Q: What does r2SCAN give for a Zn atom (bonded to 5 O; 2.26 Å from the defect) at interstitial H (charge -1; as a hydroxyl; nearest metals Zn at 2.3 Å, In at 2.5 Å, Ga at 2.6 Å, In at 2.8 Å and In at 3.4 Å) in amorphous In-Ga-Zn oxide (In:Ga:Zn = 3:2:1) (remark: such values missed their lab check; a learned potential made the glass; it may ionize in a larger cell; metals trap two of the electrons, and in HSE06 such forms are almost never as stable as charge +1)?
A: The quadrupole coupling C_Q of ⁶⁷Zn is -15.4 MHz and the field-gradient asymmetry η is 0.56.

Q: What does transition-state theory on optB88-vdW//r2SCAN+rVV10 give for the reaction C10H23OSi* + H* → C10H24OSi at a full inhibitor layer of (dimethylamino)dimethyl(octyl)silane (bound by SiMe2(nOct)(NMe2) + H* → SiC10H23* + C2H7N; 2.7 per nm²) on amorphous Al₂O₃ surface bearing 7.2 OH groups per nm² (1.11 nm² cell) (remark: r2SCAN+rVV10 missed its lab check on layers' densities and losses; crowded by its periodic images; one patch of a glass that a learned potential made; the slab has a lower form)?
A: The Arrhenius activation energy of the forward reaction (250 °C) is 0.24 eV, the log10 of the rate constant of the forward reaction in s⁻¹ (250 °C) is 10.6 and the log10 of the reverse rate constant in s⁻¹ (250 °C) is 12.0.

Q: What does RPBE//rev-vdW-DF2 give for the reaction Ir(C2H4)2(Cp)* → Ir(C2H4)(Cp)* + C2H4* on Ir(111) (remark: this method puts whole depositions too far uphill)?
A: The reaction energy (each species adsorbed separately) is -1.52 eV.

Task: estimate the ωB97M-V//ωB97X-D3(BJ) result for the gas-phase dissociation BF2(NH2)⁺ → BF(NH2)⁺ + F (remark: not checked against measurements).
Answer: dissociation energy at 0 K 3.45 eV

Q: What does PBE0-D3(BJ)//ωB97X-D3(BJ) give for dissociative electron attachment to gas-phase RuO₂H yielding O⁻ and Ru(O)H (remark: not checked against measurements)?
A: The thermochemical threshold energy at 0 K is 3.53 eV.

Q: What does r2SCAN-D4//ωB97X-D3(BJ) give for the gas-phase dissociative ionization e⁻ + Pd(allyl)(OH) → Pd(OH) + allyl⁺ + 2 e⁻ (remark: not checked against measurements)?
A: The thermochemical threshold energy at 0 K is 11.26 eV.

Q: What does r2SCAN+rVV10 give for one W atom on free-standing monolayer InSe with one Se vacancy in the upper face (remark: this method missed its lab check; may not be converged; the highest hop lies on one face, not in the crossing)?
A: The energy relative to the free atom (at the transition state for passing through) is -1.71 eV, the energy relative to bulk W (at the transition state for passing through) is 6.65 eV and the energy relative to an adatom on the pristine sheet (at the transition state for passing through) is -0.50 eV.

Task: estimate the rev-vdW-DF2 result for atomic O coadsorbed with 6.0 preadsorbed Cl atoms per nm² on Rh(111) (1.01 nm² cell).
Answer: shortest bond from adsorbate O to surface Rh 1.96 Å

Q: What does r2SCAN ΔSCF on r2SCAN+rVV10 geometries give for a C atom (in C3H7Cl3MoO; bonded to H, O and 2 C) of the adsorbed product of the step O-MoCl4* + iPrOH → O-MoCl3(OiPr)* + HCl (earlier: MoCl5 binds at O-H and loses Cl as HCl) on α-cristobalite SiO2(101) with 4.9 single silanols per nm² (coverage 0.61 per nm²) (remark: not checked against measurements; the product may have lower forms)?
A: The core-level C 1s binding-energy shift (relative to C bonded to H, O and 2 C in gaseous iPrOH) is 0.14 eV, the initial-state part of the C 1s shift (relative to C bonded to H, O and 2 C in gaseous iPrOH) is 1.29 eV and the final-state (screening) part of the C 1s shift (relative to C bonded to H, O and 2 C in gaseous iPrOH) is -1.15 eV.

Q: What does LAK + Boltzmann transport with a constant mean free path give for Ba3Ge2N2 (P21/m) (r2SCAN structure, axes b < a < c) (remark: the same calculation in r2SCAN missed its lab check; without dispersion, so weakly bound layers or chains may lie too far apart; a component's sign depends on the scattering that is assumed; so anisotropic that a polycrystal's value can lie far from the mean; numerically unsure, as it hardly conducts in one direction)?
A: The ordinary weak-field Hall coefficient at 295 K (negative if electron-like) (averaged over directions) is -7.29 ×10⁻¹⁰ m³/C.

Q: What does r2SCAN+rVV10 give for the reaction MoCl5 → MoCl5* (between the inhibitors) at a full inhibitor layer of butylamine (bound by BuNH2 → C4H10N* + ½ H2; 6.1 per nm²), less one molecule per cell, on W (110), bare (1.48 nm² cell) (remark: not checked against measurements; the adsorbed precursor is ionized, so this holds only at about one per cell; the top may be a constrained point on the way into the layer)?
A: The activation barrier (from the adsorbed state) is 0.64 eV.

Q: What does r2SCAN+rVV10//rev-vdW-DF2 give for the reaction ScI3* → ScI2* + I* on Al/Sc-terminated Al3Sc(111) (remark: this method puts whole depositions too far uphill)?
A: The reaction energy (each species adsorbed separately) is 0.64 eV.